At the optB88-vdW level, In3Y2SbTe6 (space group Cm) (remark: doubtful: the gap is so narrow that the bands may be inverted) shows a harmonic average of the effective mass of holes over crystal directions of 0.297 m_e. According to LDA, AgAlSiS4 (space group I-4) has a theoretical smallest valence-to-conduction band gap at the same k-point of 2.915 eV. According to PBEsol, NaInGeO4 (space group I-4) has a static dielectric constant ε0 of 6. At the r2SCAN-L level, Y3LuCo4 (space group Cm) (under 5 GPa pressure) shows an electronic density of states near the Fermi level (within about 0.2 eV) of 0.909 states/eV per atom.